First-principles data

With optB88-vdW//rev-vdW-DF2, we obtain for the reaction Me-amd* + H2O* → HMe-amd* + OH* on Ru(10-11) (HMe-amd: N,N'-dimethylacetamidine, Me-amd: N,N'-dimethylacetamidinate) (remark: the same calculation in rev-vdW-DF2 missed its lab check) an activation barrier from the separately adsorbed reactants of 0.43 eV. With rev-vdW-DF2, we obtain for MoOF4* + B* -> MoOF3* + BF* on Mo (110) (remark: this method missed its lab check) an activation barrier from the separately adsorbed reactants of 0.65 eV. With optB88-vdW//rev-vdW-DF2, we obtain for CHCHCHCHC* + O* -> CCHCHCHC* + OH* on Ir (111) (remark: the same calculation in rev-vdW-DF2 missed its lab check; a much lower path may exist) an activation barrier from the separately adsorbed reactants of 1.50 eV.